DFT results

rev-vdW-DF2 predicts that the band of the wag of CH2 bonded to C and N (one mode per cell) at the reacting site before the step O-Hf(NEtMe)(OH)2* + H2O → O-Hf(OH)3* + HNEtMe (earlier: Hf(NEtMe)4 binds at O-H and loses NEtMe as HNEtMe, then H2O replaces the grafted group's NEtMe with OH, releasing HNEtMe (twice)) on hydroxylated α-cristobalite SiO2(101) (single silanols, 4.9 OH/nm²) (in-plane cell area of 1.6 nm²) (remark: not checked against measurements) has an IIR per cell (E ⊥ surface) of 4.4 km/mol.